First-principles data

| Formula | Space group | Theory | Result | experimental value |
|---|---|---|---|---|
| Ru4FeTi5 | P4/mmm, no. 123 | r2SCAN | elastic constant C11 422 GPa; elastic constant C12 107 GPa; elastic constant C13 106 GPa; elastic constant C33 421 GPa; elastic constant C44 86.3 GPa; elastic constant C66 89.0 GPa | - |
| La2GeSb | Cmcm, no. 63 | r2SCAN+rVV10 | ρλ figure of merit along the worst transport axis 54.6 ×10⁻¹⁶ Ω m² | - |
| PtNi6Hf2 | C2/m, no. 12 | r2SCAN | average volume per atom 13.2 Å^3/atom | - |
| La3Au2In3 | P-62m | r2SCAN | imaginary dielectric function ε2 (interband only) at 3 eV 9.8; imaginary dielectric function ε2 (interband only) at 5 eV 5.7 | - |
| TiRb3F7 | P4/mbm, no. 127 | r2SCAN | elastic constant C11 34.9 GPa; elastic constant C12 26.2 GPa; elastic constant C13 22.2 GPa; elastic constant C33 55.7 GPa; elastic constant C44 21.8 GPa; elastic constant C66 18.7 GPa | - |
| NbNiSe3 | P21/m | r2SCAN+rVV10 | elastic constant C44 13.1 GPa; elastic constant C55 10.4 GPa; elastic constant C66 30.4 GPa; elastic constant C15 5.6 GPa; elastic constant C25 4.2 GPa; elastic constant C35 -1.2 GPa | - |
| CdCuPr | P-62m, no. 189 | r2SCAN | ΔEf -0.28 eV/atom | - |
| PdLiNaF6 | P42nm, no. 102 | r2SCAN | ΔEf -2.25 eV/atom | - |
| PbYAgS3 | C2/m | r2SCAN | ΔEf -1.24 eV/atom | - |
| Cu4Ca3Si2 | C2/m, no. 12 | r2SCAN | bulk elastic modulus 59 GPa | - |
| C2H6OSe | P-1, no. 2 | HSE06 | calculated minimum direct band gap 5.22 eV; calculated band gap with SOC 5.15 eV | - |
| Sn2Mg2SrO7 | I4/mmm, no. 139 | r2SCAN | closest Sn–O contact distance 1.99 Å; closest Mg–O contact distance 2.07 Å; closest Sr–O contact distance 2.91 Å | - |
| AuSn2Se4 | Cc | r2SCAN+rVV10 | L* 63; CIELAB a* (+ red, − green) 0.00; b* value -2; CIE 1976 a,b chroma 2 | - |
| Sr2LaSe3 | P-3m1 | r2SCAN+rVV10 | Fermi-level DOS projected onto Sr 4d orbitals (per eV per Sr atom) 0.18; Fermi-level DOS projected onto La 5d orbitals (per eV per La atom) 1.01; Fermi-level DOS projected onto La 4f orbitals (per eV per La atom) 0.17; Fermi-level DOS projected onto Se 4p orbitals (per eV per Se atom) 0.042 | - |
| Ti2MnAg2S6 | P-31m, no. 162 | r2SCAN | energy separation to the next valence band of the same spin 0.03 eV | - |
| ScTlK2Cl6 | R3, no. 146 | r2SCAN+rVV10 | valence-band hole effective mass within the ab plane 1.8 mₑ; hole mass parallel to the c-axis 5.1 mₑ | - |
| Cu4Sc3Y | P4/mmm, no. 123 | r2SCAN | elastic constant C11 144 GPa; elastic constant C12 55.9 GPa; elastic constant C13 66.8 GPa; elastic constant C33 135 GPa; elastic constant C44 39.5 GPa; elastic constant C66 35.0 GPa | - |
| Fe4HfSb | F-43m, no. 216 | r2SCAN | ΔEf -0.12 eV/atom | - |
| Pd13S2 | P-1, no. 2 | r2SCAN | elastic constant C44 19.3 GPa; elastic constant C55 29.8 GPa; elastic constant C66 24.6 GPa; elastic constant C14 -13.2 GPa; elastic constant C15 5.1 GPa; elastic constant C16 0.2 GPa | - |
| PuCeBa2O6 | P21/c, no. 14 | HSE06 | calculated minimum direct band gap 3.09 eV | - |
| NpMnI6 | P-31m, no. 162 | r2SCAN+U+rVV10 | energy separation to the next valence band of the same spin 0.00 eV | - |
| Ba3Mg2Bi4 | C2/m | r2SCAN+rVV10 | ratio of bulk modulus to shear modulus 1.69; longitudinal sound velocity 3.00 km s⁻¹; transverse wave speed cT 1.72 km s⁻¹; mean sound speed 1.91 km s⁻¹; Debye temperature θD 171 K; κph,min 0.32 W/(m K) | - |
| NaH3Se2O6 | Pc, no. 7 | r2SCAN | ΔE_hull 51 meV/atom; cohesive energy 3.55 eV/atom; crystal density 3.09 g/cm3 | NaH3Se2O6 (P21/c): density 3.2 g/cm³ (298 K, directly measured density) |
| KOsP2O8 | R-3, no. 148 | r2SCAN | ΘCW -123 K | - |
| In3Au2AgY3 | P-62m, no. 189 | r2SCAN | average volume per atom 22.9 Å^3/atom | - |
| Mn7CoLa8O24 | Pm-3m, no. 221 | r2SCAN+U | closest Co–O contact distance 1.93 Å; closest Mn–O contact distance 1.94 Å; closest La–O contact distance 2.72 Å | - |
| RhW3V4 | Pmmm, no. 47 | r2SCAN | average volume per atom 14.2 Å^3/atom | - |
| Cu2WS4 | P-42m | r2SCAN+rVV10 | elastic constant C11 119 GPa; elastic constant C12 13.5 GPa; elastic constant C13 8.5 GPa; elastic constant C33 27.5 GPa; elastic constant C44 9.5 GPa; elastic constant C66 20.5 GPa | - |
| NbScAs2 | R3m, no. 160 | r2SCAN | shear modulus of elasticity 75.4 GPa; Young modulus 188 GPa; Poisson's ratio ν 0.25; crystal density 6.28 g/cm3; bulk modulus (K) 123 GPa; Ranganathan–Ostoja-Starzewski anisotropy index 0.55 | - |
| Os2B3 | P63/mmc, no. 194 | r2SCAN | density of states at the Fermi level with spin-orbit coupling 0.17 per eV per atom; cohesive energy with SOC 7.08 eV/atom | - |
| C10H11MnO3 | P21/m, no. 11 | r2SCAN+rVV10 | elastic constant C44 4.3 GPa; elastic constant C55 8.4 GPa; elastic constant C66 8.8 GPa; elastic constant C15 2.8 GPa; elastic constant C25 -0.6 GPa; elastic constant C35 1.6 GPa | - |
| Ce6TiSi2S14 | P3 | r2SCAN | magnetic moment on the titanium atom 1.08 μ_B | - |